Simulation summary

Task: estimate the DFT (r2SCAN) result for orthorhombic Rb₂NpF₆ in Cmcm, #63.
Answer: mh* along c 30 m₀

Task: estimate the DFT (r2SCAN) result for monoclinic Na₃Li₂TcO₆ in C2/m, #12.
Answer: a-axis hole mass mh,a 2.8 m₀ and mh* along b 3.2 m₀

Task: estimate the r²SCAN+rVV10 result for BaAg2Br4 in I-42d.
Answer: m* of holes parallel to the (001) plane 3.6 m₀ and mh* along c 1.5 m₀

Task: estimate the DFT (r2SCAN) result for tetragonal K₃AgF₄ in I4/mmm, #139.
Answer: m* of holes parallel to the (001) plane 3.2 m₀ and mh* along c 16 m₀

Task: estimate the DFT (r2SCAN) result for monoclinic AgGa₂VO₆ in C2/c, #15.
Answer: hole effective mass at 14 degrees from the direction perpendicular to the ab plane 6.5 m₀, mh at 14° to [100] 13 m₀ and mh* along b 32 m₀

Task: estimate the r²SCAN+rVV10 result for rhombohedral CsNpCl₆ in R3̄m, #166.
Answer: m* of holes parallel to the (001) plane 40 m₀ and mh* along c 32 m₀

Q: What does r²SCAN+U give for Ra2CoNbO6 in I4/mmm?
A: The m* of holes parallel to the (001) plane is 1.7 m₀ and the mh* along c is 0.82 m₀.

Q: What does r²SCAN+rVV10 give for triclinic C₁₂H₃₂Au₂Cl₈N₂O₆ in P1̄, #2?
A: The effective mass of holes in the [11̄0] direction is 12 m₀.

Task: estimate the r²SCAN+rVV10 result for trigonal ordered RbYTe₁.₅Se₀.₅ in P3m1, #156.
Answer: m* of holes parallel to the (001) plane 0.41 m₀

Task: estimate the r²SCAN+U result for tetragonal CrSnIrO₆ in P4₂nm, #102.
Answer: m* of holes parallel to the (001) plane 1.8 m₀ and mh* along c 12 m₀

Task: estimate the DFT (r2SCAN) result for CsPr(SO4)2 in Pnna.
Answer: a-axis hole mass mh,a 2.6 m₀ and mh* along c 4.8 m₀

Task: estimate the DFT (r2SCAN) result for K3PdRh3O8 in R-3m.
Answer: m* of holes parallel to the (001) plane 8.0 m₀ and mh* along c 37 m₀